oxygen interstitial (O_i) in a-InGaZnO4 quenched at a rate of 270 K/ps (at a site where it rests at charge 0 as a peroxide ion, with O bonded to Zn at 2.00 Å, In at 2.09 Å, and O bonded to In at 2.12 Å, Zn at 2.27 Å, Zn at 2.32 Å, Fermi level at the conduction band minimum, against ½O2) was studied in r2SCAN (remark: a learned potential made the glass; not checked against measurements, and a related check on crystals missed; a single hole may be bound too weakly; one site in one model; includes a lasting rearrangement of the glass), where its formation energy in charge state -1 equals -0.91 eV.
An F atom (bonded to Ga) of intact adsorbed GaF3 on α-cristobalite SiO2(101) with 4.9 single silanols per nm² (coverage 0.61 per nm²) was studied in HSE06 ΔSCF on r2SCAN+rVV10 geometries (remark: its lab check passed, but had no case like this), where its fluorine 1s ionisation energy referred to the adsorbate-free surface's vacuum level after calibration against a single measured line equals 690.86 eV.